Calculated properties

Task: estimate the transition-state theory on HSE06-D3(BJ)//r2SCAN+rVV10 with a ωB97M-V cluster correction result for the etch step (*O)3SiF + HF(g) + HF(g) → (*O)2SiF2 + *OH + HF(g) (HF breaking the Si-O back bond, with a second HF as the proton's relay) on α-quartz SiO₂(101̄0) surface with 7.6 vicinal Si-OH groups per nm² (in-plane cell area of 1.31 nm²) (remark: r2SCAN+rVV10 missed its lab check on barriers; a lower path may exist; the reference surface relaxed to a lower form).
Answer: log base 10 of the per-second reaction rate constant of the adsorbed species at 25 °C -27.4, log base 10 of the per-second reaction rate constant of the adsorbed species at 250 °C -10.7 and log base 10 of the per-second reaction rate constant of the adsorbed species at 600 °C -1.8

Q: What does optB88-vdW//rev-vdW-DF2 give for N₂O coadsorbed with acac on Rh(111) (acac preadsorbed at 1.9 nm⁻²) (1.57 nm² cell, acac: acetylacetonate) (remark: the same calculation in rev-vdW-DF2 missed its lab check on clean surfaces)?
A: The surface binding energy of the adsorbate, E_b (negative if bound) is -0.73 eV.

Q: What does r2SCAN give for a Be substitutional on In (BeIn) in c-In₂O₃ (charge -1, C1 symmetry, atom: the defect's Be, with 3 O as neighbours)?
A: The maximum eigenvalue of the atom's 3×3 on-site Hessian block (all other atoms frozen) is 15.6 eV/Å², the on-site IFC (intermediate axis, other atoms fixed) is 13.3 eV/Å² and the on-site force constant along the softest direction (all other atoms fixed) is 7.33 eV/Å².

Task: estimate the r2SCAN result for a vacancy–O defect pair (VN–ON) in β-Si₃N₄ (first N site 3-coordinate by Si, mean 1.73 Å, second N site 3-coordinate by Si, mean 1.74 Å, spin-only moments 0 μB (charge +2) and 1 μB (charge +1), charge +1 in a higher-lying local minimum) (remark: one charge is never the lowest (negative U); the pair isn't bound at some charges; such values missed their lab check).
Answer: emission FWHM at 0 K for electron capture in charge state +2 0.54 eV and 0 K emission peak width (FWHM) for capture of a VBM hole by the +1 charge state 0.55 eV

Q: What does r2SCAN+rVV10 give for Be/Hf co-doped zinc-blende GaN (8.33% Be and 8.33% Hf, as fractions of cation sites) (σ = 0, single SQS configuration, Ga₄₀Be₄Hf₄N₄₈) (remark: the same calculation in HSE06 missed its lab check)?
A: The calculated electronic band gap (counting any defect levels) is 2.4 eV.

Q: What does r2SCAN give for interstitial H next to interstitial O in zinc-blende SiGe (space group F-43m) (an ordered alloy, net spin 1 μB at charge 0 and 0 μB at charge -1) (remark: one charge is never the lowest (negative U); from an extrapolated curve; such values missed their lab check)?
A: The E(q = 0, R_eq of q = -1) − E(q = 0, R_eq of q = 0) is 0.26 eV and the Huang–Rhys S of the final charge state 0 after a vertical transition at the geometry of charge state -1 is 17.

Task: estimate the r2SCAN result for Be on B's site next to O on N's site in BN (space group F-43m) (charge 0) (remark: such values missed their lab check, which had only other elements).
Answer: initial-state B 1s core-level binding-energy shift relative to the perfect crystal, averaged over 3 atoms 2.0 Å from the defect center 0.94 eV and initial-state B 1s core-level binding-energy shift relative to the perfect crystal, averaged over 3 atoms 3.2 Å from the defect center -0.25 eV

Q: What does r2SCAN give for a H–Zr defect pair (Hᵢ–Zr_Ga) in monoclinic Ga₂O₃ (minimum-energy configuration at every charge state) (remark: not checked against measurements)?
A: The relaxation volume ΔV_rel of the 0 charge state is 12.5 Å3, the slope of the defect formation energy versus biaxial strain in the (001) plane (tensile positive) for charge state 0 is -240 meV/% and the strain derivative of the defect formation energy under uniaxial tension along [100], charge state 0 is -69 meV/%.

Task: estimate the HISS result for a Si dangling bond (backed by three O) with added O near the interface of SiO2 on Si0.75Ge0.25(110) strained to Si (within non-crystalline SiO₂, 4.3 Å from interface no. 2) (remark: one site in one model; one charge is only metastable; a lower structure may be missing; the same calculation in HSE06 missed its lab check).
Answer: ε(0/-1) − E_VBM, Si₀.₇₅Ge₀.₂₅ -0.01 eV

Task: estimate the r2SCAN+rVV10//rev-vdW-DF2 result for the reaction Cu(hfac)(vtms)* → Cu(CF3C(O)CC(CF3)O)(vtms)* + H* on Al/Cu-terminated θ-CuAl2(101) (hfac: hexafluoroacetylacetonate, vtms: vinyltrimethylsilane, SiC5H12) (remark: the same calculation in rev-vdW-DF2 missed its lab check; a much lower path may exist).
Answer: forward activation barrier from the adsorbed reactant 1.97 eV and apparent activation energy relative to the gas-phase reactant -0.50 eV

Q: What does r2SCAN give for wurtzite AlN with Mg on 16.7% of the cation sites and Zr on 16.7% of the cation sites ((0001) film at -1% biaxial strain, one quasi-random Al32Mg8Zr8N48 cell, uniform polarization reversal through the layered hexagonal structure) (remark: not checked against measurements)?
A: The energy barrier to polarisation reversal, ΔE_b is 328.8 meV per formula unit, the energy offset of the reversed-polarization state from the starting state, without dopant migration is -5.5 meV per formula unit and the ferroelectric polarization P_s along c, half of the total reversal 2P_s is 121.1 μC/cm2.

Q: What does rev-vdW-DF2 on r2SCAN+rVV10 geometries give for the reaction Si-N + HBr → Si-Br + H-N of one molecule with one Si-N bond in a-SiOCN (11 at.% H, Si₄₀O₄₀N₁₈C₁₀H₁₄ supercell) (bond length 1.75 Å, site chosen for a low transition state and low product, attacked atom Si (2 O, 2 N), leaving atom N (3 Si, at 125° and 126° to the bond)) (remark: barely checked against measurements; the glass is a bond-switching model; probably about 0.2 eV too low, to judge by coupled cluster on molecules; the highest of 2 saddles)?
A: The energy of the transition state with respect to the separated reactants (free molecule and glass) is 0.38 eV and the barrier height from the molecule's lowest-energy configuration adjacent to the bond is 0.97 eV.

Q: What does HSE06 on r2SCAN+rVV10 geometries give for t-phase Hf₀.₅Zr₀.₅O₂ (space group P42/nmc) with 12.5 cation% Ce (epitaxially strained to the (001) plane of the polar phase at -2% biaxial strain, in its own lowest-energy orientation, single Hf₁₄Zr₁₄Ce₄O₆₄ SQS) (remark: the same calculation in r2SCAN+rVV10 missed its lab check)?
A: The energy relative to the polar orthorhombic Pca2_1 film is 16.9 meV per formula unit.

Task: estimate the unimolecular rate theory on PBE0-D3(BJ) result for gaseous Cu(P(CH3)3)Cp (10 Pa in 100 Pa of N2) (remark: the same calculation in ωB97M-V missed its lab check on main-group rates).
Answer: log₁₀ k_uni,tot (s⁻¹), upper bound for one-step decomposition at T = 100 °C -13.6, log₁₀ k_uni,tot (s⁻¹), upper bound for one-step decomposition at T = 200 °C -7.0, log₁₀ k_uni,tot (s⁻¹), upper bound for one-step decomposition at T = 300 °C -2.7, log₁₀ k_uni,tot (s⁻¹), upper bound for one-step decomposition at T = 400 °C 0.3 and lower-limit temperature for total one-step unimolecular decomposition at 0.01 s⁻¹ 320 °C

Q: What does optB88-vdW on rev-vdW-DF2 geometries give for an ordered monolayer of the thiol C4H10S (R-SH → RS* + H*, R = butyl, H* on a surface anion) on clean AlN(101̄0) surface (remark: not checked against measurements; a small difference, which magnifies errors)?
A: The grafting energy per additional molecule between grafting densities of 2.59 and 3.24 nm⁻² (negative = favourable) is -3.6 eV and the grafting energy per additional molecule between grafting densities of 3.24 and 4.32 nm⁻² (negative = favourable) is -3.1 eV.

Q: What does PBEsol ΔSCF on r2SCAN+rVV10 geometries give for a C atom (bonded to 3 H and C; one of 2 alike) of intact adsorbed Ru(EtCp)2 on hydroxylated monoclinic ZrO₂(1̄11) surface (4.5 bridging OH/nm²) (surface coverage 0.75 nm⁻²) (remark: its lab check passed, but had no case like this)?
A: The C 1s binding energy (referenced to the vacuum level of the adsorbate-free surface, calibrated to one measured line) is 289.84 eV.

Q: What does r2SCAN give for NbAl3 (space group I4/mmm) (D022 structure, under a constant hydrostatic pressure of 8 GPa, in tension along [001], other stresses relaxed, stress and strain counted from the hydrostatic state)?
A: The lateral strain normal to both the tensile axis and [100] at 1% elongation is -0.2 %, the lateral strain normal to both the tensile axis and [100] at 2.5% elongation is -0.4 %, the lateral strain normal to both the tensile axis and [100] at 5% elongation is -0.7 %, the lateral strain normal to both the tensile axis and [100] at 7.5% elongation is -0.9 %, the lateral strain normal to both the tensile axis and [100] at 10% elongation is -1.1 % and the lateral strain normal to both the tensile axis and [100] at 12.5% elongation is -1.3 %.

Q: What does HSE06-D3(BJ)//r2SCAN+rVV10 give for the ligand transfer F* + Si(CH3)4 → CH3* + SiF(CH3)3, which hands CH3 to a top Ga atom (originally bonded to 3 N and 3 F) on (0001) surface of GaN with an F : top-Ga ratio of 3 : 4 (cell area 1.40 nm²) (remark: not checked against measurements; other bonds change too; the polar slab has an unscreened field)?
A: The reaction energy from the deepest bound state found to the separated products is 1.57 eV.

Q: What does r2SCAN give for an O atom (bonded to 4 In; 3.62 Å from the defect) at interstitial H (charge -1; as a hydroxyl; nearest metals Ga at 2.7 Å, Zn at 2.7 Å, In at 2.8 Å, In at 3.0 Å and In at 3.2 Å) in amorphous In-Ga-Zn-O (In:Ga:Zn = 10:1:1) (remark: such values missed their lab check; a learned potential made the glass; it may ionize in a larger cell; metals trap two of the electrons, and in HSE06 such forms are almost never as stable as charge +1; includes a lasting rearrangement of the glass)?
A: The ¹⁷O C_Q is 2.34 MHz and the EFG tensor asymmetry is 0.43.

Q: What does transition-state theory on rev-vdW-DF2 with r2SCAN+rVV10's prefactor give for W₁ on 1.5% biaxially strained (tensile) monolayer WS₂ (remark: the same calculation in r2SCAN+rVV10 missed its lab check on barriers; a closer site of lower spin may have been missed; the adatom is metastable, as it's lower once it enters or rearranges the surface)?
A: The single-path hopping rate in the most favourable direction at 25 °C is 30000 s⁻¹, the single-path hopping rate in the most favourable direction at 100 °C is 1.4e+06 s⁻¹, the single-path hopping rate in the most favourable direction at 250 °C is 1.1e+08 s⁻¹ and the single-path hopping rate in the most favourable direction at 400 °C is 1.2e+09 s⁻¹.

Task: estimate the r2SCAN result for an isolated [100] wire in vacuum, 0.98 nm in diameter, of PtSi (space group Pnma) (28-atom Pt₁₄Si₁₄ repeat unit).
Answer: fractional coordination loss 1 − ⟨Z⟩/Z_bulk of the ideal cut (neighbors within 2.9 Å) 21 % and fraction of undercoordinated atoms in the ideal bulk-cut structure 71 %

Q: What does RPBE on r2SCAN geometries give for Niᵢ migration in W (space group Pm3̄n) (remark: not checked against measurements; activation energies built on it missed their lab check)?
A: The barrier to long-range 3D migration is 0.59 eV.

Q: What does RPBE//r2SCAN+rVV10 give for the ligand transfer O* + COCl2 → O-COCl* + Cl*, which hands Cl to a top Ti atom (originally bonded to 5 O) on clean rutile TiO₂(110) surface (cell area 1.15 nm²) (remark: not checked against measurements; sensitive to the slab's thickness)?
A: The E_ads before reaction (negative = bound) is 0.14 eV and the reaction energy referenced to the separated reactants is -0.89 eV.

Task: estimate the r2SCAN+rVV10//rev-vdW-DF2 result for the reaction Si3H8* → SiH3SiH2SiH2* + H* on Si-terminated NbSi2(10-12) precovered with 3.9 N(CH3)2 per nm² (1.53 nm² cell) (remark: the same calculation in rev-vdW-DF2 missed its lab check on clean surfaces' barriers; the layer rearranges into a higher form than its reference, and a lower one may exist; an adsorbate has partly split; an adsorbed state may be short-lived; the surface itself rearranges; the top lies below the separated reactants or products).
Answer: activation barrier for the back reaction starting from separately adsorbed products 0.71 eV